DFT results

crystal & symmetry & case & method & computed band gap [eV] & lab value \\
\hline
Zn$_3$HgS$_4$ & Cmmm & - & r²SCAN & 0.00 & - \\
alpha-GeTe & R3m & +2.25% shear strain between [0001] and [1-100] & r²SCAN & 0.52 & unstrained GeTe (R3m): optical gap 0.5 eV \\
Sr$_2$Hf$_3$O$_8$ & C2/m & - & WC & 4.24 & - \\
Sr$_2$CdP$_2$ & P3m1 & - & HSE & 0.79 & - \\
LaPtSbO$_6$ & P312 & (0001) plane strained biaxially by +1.6% & HSE & 4.02 & - \\
CdHgZn$_2$S$_4$ & I$\bar{4}$2m & in the MgHgZn$_2$S$_4$ lattice & WC & 0.96 & - \\
Al2NP & P-4m2 & -0.8% uniaxial strain along [100] & TASK & 0.00 & - \\
TiCu5Sb & P4/mmm & - & WC & 0.00 & - \\
wurtz-kesterite copper zinc silicon sulfide & - & (001) plane strained biaxially by -1.5% & BEEF-vdW & 1.94 & unstrained Cu2ZnSiS4 (orthorhombic wurtz-stannite, Pmn21): optical gap 3.25 eV (optical band edge) \\
RuO$_4$ (ruthenium tetroxide) & C2/c & under 6 GPa & DD-PBE0 & 4.35 & - \\
Hf$_4$ZnAlC$_2$ & P$\bar{6}$m2 & - & GGA-PBEsol & 0.00 & - \\
InAl5N4As2 & R3 & +1.6% biaxial strain in the (0001) plane & GW (G0W0 from r2SCAN) & 1.98 & - \\
Mn2GeS4 & I-42m & - & GW (G0W0 from r2SCAN) & 2.70 & - \\
BaPdGe$_3$ & I4mm & -2% uniaxial strain parallel to [110] & r2SCAN+D3(BJ)-ATM & 0.00 & - \\
CuSnBi & F$\bar{4}$3m & - & PBEsol+D3(BJ) & 0.00 & - \\
CaAuAl & P$\bar{6}$2m & - & HSE & 0.00 & - \\